Simulation summary

bare C54-TiSi2(001), surface Ti atom (bonded to 7 Si, and to F of the adsorbate; level with the adsorbate-free surface's top heavy atom; one of 2 alike) beside reacted octafluorocyclobutane (split into F (on Ti), C4F5 (on Ti) and 2 × F (on Si and Ti)), coverage 0.64 per nm² by r2SCAN+rVV10 (remark: the thin slab distorts; the surface is metastable, as it has a lower form; other products may be lower) → smallest bond length d(Ti–Si) 2.60 Å, max. Ti-Si bond distance 2.86 Å, r(Ti_surf–F_ads) 2.18 Å